DFT results

HgPbF6 (mercury lead fluoride) (P4/mmm); DFT (PBE) (remark: doubtful: it includes the strain energy of another functional's geometry); E_form -1.67 eV atom⁻¹
Pb2HfNbO6 (lead hafnium niobium oxide) (P4/mmm), -1.5% biaxial strain in the (001) plane; DFT (PBEsol); V/N 13.2 A^3/atom
ordered GaTe0.25Se0.75 (P3m1), +1% uniaxial strain along [0001]; HSE06@PBE; calculated band gap 1.18 eV
ordered CdS0.5Te0.5 (P-4m2); PW91; lowest ω_opt(Γ) (< 0 if imaginary) 39.20 cm^-1